[HSE] BiCsTl2 (Pmmn): theoretical electronic band gap Eg with SOC included = 0.00 eV
[r²SCAN] CuS2 (R-3m): number of electrons in occupied 3d states per Cu atom = 9.6, mean energy of the filled copper 3d states measured from the Fermi level = -2.79 eV, number of electrons in occupied 3p states per S atom = 4.4, mean energy of the filled sulfur 3p states measured from the Fermi level = -4.51 eV
[r²SCAN] B2RuY (Pnma) (remark: metallic, and in good metals electrons carry most of the heat): electron thermal conductivity ke at 300 K (WF law) = 3.4 W m-1 K-1, ratio of bulk modulus to shear modulus = 1.66, longitudinal acoustic velocity = 6.99 km s⁻¹, transverse sound velocity = 4.04 km s⁻¹, average sound velocity = 4.48 km s⁻¹, Debye temperature (ΘD) = 576 K, κph,min = 1.6 W m-1 K-1
[r2SCAN shifted to the HSE06 gap] La3O6Sn (R-3): refractive index n (λ → ∞) = 2.04, ε_inf = 4.18, refractive index at a wavelength of 589 nm = 2.11, Δn (long-wavelength limit) = 0.011, birefringence (λ = 589 nm) = 0.003, Abbe no. = 20